CsCN (Pmmn)
functional: DFT-HSE06
computed smallest direct gap: 6.800 eV

BiAs₃Se₆ (P2₁/m), (001) in-plane biaxial strain of +0.75%
functional: GW (G₀W₀@r2SCAN)
computed smallest direct gap: 1.166 eV